gaseous AlBrI2, name: bromodiiodoaluminium
functional: binary-encounter-Bethe (BEB) theory on Hartree-Fock orbitals with an ωB97M-V threshold
remark: not checked against measurements
total electron ionization cross section at 70 eV: 16.3 Å²
total electron ionization cross section at 100 eV: 14.9 Å²
total electron ionization cross section at 200 eV: 10.8 Å²
total electron ionization cross section at 500 eV: 5.90 Å²
total electron ionization cross section at 1000 eV: 3.48 Å²

gaseous Mg(tBu)Cl, name: (tert-butyl)chloromagnesium
functional: binary-encounter-Bethe (BEB) theory on Hartree-Fock orbitals with an ωB97M-V threshold
remark: not checked against measurements
total electron ionization cross section at 70 eV: 16.8 Å²
total electron ionization cross section at 100 eV: 16.1 Å²
total electron ionization cross section at 200 eV: 12.4 Å²
total electron ionization cross section at 500 eV: 7.12 Å²
total electron ionization cross section at 1000 eV: 4.27 Å²